DFT results

According to r2SCAN, an O vacancy holding two H in amorphous InGaZnO4 (site average) (remark: a learned potential made the glass; not checked against measurements) has a reaction energy per H for filling the vacancy from H2 gas (negative = favorable), charge state 0 when empty and 0 when filled, Fermi level at the CBM of 0.14 eV and a reaction energy per H for filling the vacancy from H2 gas (negative = favorable), charge state +2 when empty and 0 when filled, Fermi level at the CBM of 0.24 eV.